First-principles data

AgAuPd6 (space group P4/mmm) by DFT (PBEsol) (remark: doubtful) => density of electronic states g(E) within roughly 0.2 eV on either side of the Fermi level 1.046 states/eV per atom
Sc4Co2NiZn (space group R-3m), +4.5% uniaxial strain along [1-100] by r2SCAN meta-GGA => density of electronic states g(E) within roughly 0.2 eV on either side of the Fermi level 0.675 states/eV per atom, strain energy per atom 11.95 meV per atom, stress along the uniaxial loading direction (positive for tension) 5.283 GPa
CuRu2Zr3 (space group P4/mmm), on the lattice of Zr3Fe2Cu by optB88-vdW => density of electronic states g(E) within roughly 0.2 eV on either side of the Fermi level 0.612 states/eV per atom
NiIrFeV (space group Pmmm) by DFT (PBEsol) (remark: doubtful) => density of electronic states g(E) within roughly 0.2 eV on either side of the Fermi level 0.606 states/eV per atom, average vF 3.257 10⁵ m/s, spin polarization ratio near the Fermi energy -41.87 %, maximum site-projected spin moment 2.064 Bohr magnetons
HfPdCu (space group I4mm) by DFT (PBEsol) => density of electronic states g(E) within roughly 0.2 eV on either side of the Fermi level 0.398 states/eV per atom, average vF 4.940 10⁵ m/s, modulus of rigidity (Hill average) 61.86 GPa, E_VRH 165.3 GPa, elastic modulus C11 203.0 GPa, elastic modulus C12 159.5 GPa
Ni2HfSi2 (space group I4/mmm) by TPSS => density of electronic states g(E) within roughly 0.2 eV on either side of the Fermi level 0.514 states/eV per atom
Al2Mo5C3 (space group R-3m) by r2SCAN meta-GGA => density of electronic states g(E) within roughly 0.2 eV on either side of the Fermi level 0.636 states/eV per atom
WTa2Ge2 (space group P4/mbm), +3% biaxial strain in the (001) plane by HSE06 hybrid DFT => density of electronic states g(E) within roughly 0.2 eV on either side of the Fermi level 0.458 states/eV per atom
YSc2ZnN (space group P4/mmm) by mBEEF => density of electronic states g(E) within roughly 0.2 eV on either side of the Fermi level 0.664 states/eV per atom
CoLiRbSe2 (space group I-4m2), on the lattice of RbLiCdSe2 by DFT-LDA => density of electronic states g(E) within roughly 0.2 eV on either side of the Fermi level 0.796 states/eV per atom, spin polarization ratio near the Fermi energy -59.97 %, maximum site-projected spin moment 2.107 Bohr magnetons
Sc6Mg2O (space group Fm-3m), -3.6% biaxial strain in the (001) plane by HSE06 hybrid DFT => density of electronic states g(E) within roughly 0.2 eV on either side of the Fermi level 0.718 states/eV per atom, strain energy per atom 20.41 meV per atom, average of the two in-plane principal stresses (tension taken as positive) -4.659 GPa
As4Te3 (space group R-3m), -0.8% biaxial strain in the (0001) plane by DFT-LDA (remark: doubtful) => density of electronic states g(E) within roughly 0.2 eV on either side of the Fermi level 0.088 states/eV per atom
Be5Fe (space group F-43m), +1.5% uniaxial strain along [001] by HSE06 hybrid DFT => density of electronic states g(E) within roughly 0.2 eV on either side of the Fermi level 0.178 states/eV per atom, spin polarization ratio near the Fermi energy -48.74 %, maximum site-projected spin moment 2.512 Bohr magnetons
InAg4Sc5 (space group P4/mmm), +1.5% biaxial strain in the (001) plane by vdW-DF3-opt1 => density of electronic states g(E) within roughly 0.2 eV on either side of the Fermi level 0.869 states/eV per atom, strain energy per atom 2.538 meV per atom, average of the two in-plane principal stresses (tension taken as positive) 1.523 GPa
Sn2AuPdLa (space group P4/nmm) by HSE06 hybrid DFT => density of electronic states g(E) within roughly 0.2 eV on either side of the Fermi level 0.299 states/eV per atom
Al4Cu5Ni (space group P3m1) by HSE06 hybrid DFT => density of electronic states g(E) within roughly 0.2 eV on either side of the Fermi level 0.246 states/eV per atom, spin polarization ratio near the Fermi energy -1.94 %, maximum site-projected spin moment 1.214 Bohr magnetons
Re2MoTe6 (space group C2/m), at 2 GPa by optB88-vdW => density of electronic states g(E) within roughly 0.2 eV on either side of the Fermi level 0.569 states/eV per atom
NiMnSi4 (space group P4/mmm) by SCAN => density of electronic states g(E) within roughly 0.2 eV on either side of the Fermi level 0.443 states/eV per atom
InAuCu7 (space group Imm2) by BLYP => density of electronic states g(E) within roughly 0.2 eV on either side of the Fermi level 0.287 states/eV per atom
FeLaCN (space group P4/nmm), at 15 GPa by DFT (PBEsol) => density of electronic states g(E) within roughly 0.2 eV on either side of the Fermi level 0.390 states/eV per atom
NiPd3Mo (space group C2/c) by optPBE-vdW => density of electronic states g(E) within roughly 0.2 eV on either side of the Fermi level 0.915 states/eV per atom
W3Ir (space group Pm-3n) by DFT (PBEsol) => density of electronic states g(E) within roughly 0.2 eV on either side of the Fermi level 0.949 states/eV per atom
NbW2Se6 (space group Cm) by r2SCAN+D3(BJ) => density of electronic states g(E) within roughly 0.2 eV on either side of the Fermi level 0.382 states/eV per atom
rock salt NbC, -1.6% biaxial strain in the (110) plane by DFT (PBEsol) => density of electronic states g(E) within roughly 0.2 eV on either side of the Fermi level 0.352 states/eV per atom, average vF 8.246 10⁵ m/s, strain energy per atom 11.77 meV per atom, average of the two in-plane principal stresses (tension taken as positive) -11.15 GPa